First-principles data

When one Sb atom on a free-standing 1H-WS2 sheet with an isolated W vacancy is calculated with RPBE on r2SCAN+rVV10 geometries (remark: not checked against measurements; assumes that the spin changes freely; leaving the opening costs more), the penetration barrier through the sheet from the most stable site is 2.27 eV.
We ran rev-vdW-DF2 on r2SCAN+rVV10 geometries on one Cr atom on suspended single-layer h-BN with a 21.8° tilt GB made of 5-7 rings, N-N bonded (remark: not checked against measurements) and found that its penetration barrier through the sheet from the most stable site is 2.68 eV.
When one W atom on free-standing monolayer GaSe with one Se vacancy in the upper face is calculated with RPBE on r2SCAN+rVV10 geometries (remark: not checked against measurements; assumes that the spin changes freely; leaving the opening costs more), the penetration barrier through the sheet from the most stable site is 4.91 eV.
We ran HSE06+rVV10 on r2SCAN+rVV10 geometries on isolated Au atom on free-standing monolayer 1H-MoS2 containing a tilt grain boundary of misorientation angle 21.8° made of 5- and 7-membered rings with S-S homoelemental bonds (remark: not checked against measurements) and found that its penetration barrier through the sheet from the most stable site is 1.14 eV.
We ran HSE06+rVV10 on r2SCAN+rVV10 geometries on one Mo atom on a free-standing 1H-WSe2 sheet with an isolated W vacancy (remark: not checked against measurements; leaving the opening costs more) and found that its penetration barrier through the sheet from the most stable site is 8.40 eV.
When one Li atom on a free-standing 1H-TaS2 sheet with an isolated Ta vacancy is calculated with r2SCAN+rVV10 on rev-vdW-DF2 geometries (remark: not checked against measurements; noisy, as this method makes the sheet falsely magnetic), the penetration barrier through the sheet from the most stable site is 0.57 eV.
We ran rev-vdW-DF2 on r2SCAN+rVV10 geometries on Mn adatom on a free-standing 1T-SnS2 monolayer with a nearest-neighbour S divacancy across the layer, one vacancy in the top and one in the bottom face (remark: not checked against measurements; a lower state that displaces an atom of the sheet isn't counted) and found that its penetration barrier through the sheet from the most stable site is 1.63 eV.
We ran r2SCAN+rVV10 on one W atom on free-standing monolayer 1H-WS2 with O in place of one S of the upper face (remark: not checked against measurements; assumes that the spin changes freely; a lower state that displaces an atom of the sheet isn't counted) and found that its penetration barrier through the sheet from the most stable site is 3.80 eV.
We ran rev-vdW-DF2 on r2SCAN+rVV10 geometries on one Rh atom on a free-standing 1H-MoSe2 sheet with an isolated Mo vacancy (remark: not checked against measurements; leaving the opening costs more) and found that its penetration barrier through the sheet from the most stable site is 4.01 eV.
When an Nb adatom on suspended graphene with a double vacancy in which 4 of the edge carbons are substituted by O is calculated with RPBE on r2SCAN+rVV10 geometries (remark: not checked against measurements; leaving the opening costs more; a lower state that displaces an atom of the sheet isn't counted), the penetration barrier through the sheet from the most stable site is 1.22 eV.
We ran r2SCAN+rVV10 on a lone Zn atom on free-standing defective graphene with a two-atom vacancy (remark: not checked against measurements) and found that its penetration barrier through the sheet from the most stable site is 3.33 eV.
When single Nb atom on freestanding pristine monolayer InSe is calculated with r2SCAN+rVV10 (remark: not checked against measurements; the highest hop lies on one face, not in the crossing; a lower state that displaces an atom of the sheet isn't counted), the penetration barrier through the sheet from the most stable site is 1.09 eV.
When one Rh atom on substrate-free monolayer 1H-MoTe2 with an isolated O_Te point defect in the top Te sublayer is calculated with RPBE on r2SCAN+rVV10 geometries (remark: not checked against measurements), the penetration barrier through the sheet from the most stable site is 0.78 eV.
We ran rev-vdW-DF2 on r2SCAN+rVV10 geometries on a lone Mg atom on free-standing defective graphene with a two-atom vacancy (remark: not checked against measurements; leaving the opening costs more) and found that its penetration barrier through the sheet from the most stable site is 0.47 eV.
When Pt/InSe monolayer with one upper-face Se monovacancy (one Pt atom, no substrate) is calculated with rev-vdW-DF2 on r2SCAN+rVV10 geometries (remark: not checked against measurements), the penetration barrier through the sheet from the most stable site is 2.90 eV.
When Mo/GaS monolayer with one upper-face S monovacancy (one Mo atom, no substrate) is calculated with rev-vdW-DF2 on r2SCAN+rVV10 geometries (remark: not checked against measurements; assumes that the spin changes freely), the penetration barrier through the sheet from the most stable site is 4.16 eV.
When single Co atom on freestanding pristine monolayer InSe is calculated with RPBE on r2SCAN+rVV10 geometries (remark: not checked against measurements), the penetration barrier through the sheet from the most stable site is 1.12 eV.
We ran HSE06+rVV10 on r2SCAN+rVV10 geometries on single V atom on freestanding pristine monolayer GaS (remark: not checked against measurements; assumes that the spin changes freely) and found that its penetration barrier through the sheet from the most stable site is 1.59 eV.
When single Ir atom on freestanding pristine monolayer GaS is calculated with HSE06+rVV10 on r2SCAN+rVV10 geometries (remark: not checked against measurements), the penetration barrier through the sheet from the most stable site is 2.76 eV.
We ran r2SCAN+rVV10 on single ruthenium atom on free-standing graphene with a divacancy whose 4 rim carbons each carry one H (remark: not checked against measurements; leaving the opening costs more; a lower state that displaces an atom of the sheet isn't counted) and found that its penetration barrier through the sheet from the most stable site is 1.36 eV.
We ran r2SCAN+rVV10 on one Nb atom on free-standing monolayer 1T-PtS2 with one S vacancy in the upper face (remark: not checked against measurements; assumes that the spin changes freely; a lower state that displaces an atom of the sheet isn't counted) and found that its penetration barrier through the sheet from the most stable site is 1.76 eV.
When one Sn atom on a free-standing 1H-MoSe2 sheet with an isolated Mo vacancy is calculated with HSE06+rVV10 on r2SCAN+rVV10 geometries (remark: not checked against measurements; leaving the opening costs more), the penetration barrier through the sheet from the most stable site is 2.26 eV.
We ran rev-vdW-DF2 on r2SCAN+rVV10 geometries on one V atom on a free-standing pristine MoTe2 monolayer with the trigonal prismatic 1H structure (remark: not checked against measurements; assumes that the spin changes freely) and found that its penetration barrier through the sheet from the most stable site is 3.38 eV.
We ran r2SCAN+rVV10 on one Ta atom on a free-standing pristine MoTe2 monolayer with the trigonal prismatic 1H structure (remark: not checked against measurements; the top is a crossing of two electronic states; assumes that the spin changes freely) and found that its penetration barrier through the sheet from the most stable site is 4.40 eV.